Ga4TeSe3 (space group P6_3mc) by r²SCAN with spin-orbit coupling → r²SCAN-calculated overall uniaxial share of spin polarisation at the conduction band edge 50 %, valley splitting energy at the top of the valence band with the r2SCAN meta-GGA 0.000 meV